First-principles data

(103) SrPdCu surface (space group Imma) / r²SCAN / electron work function 2.69 eV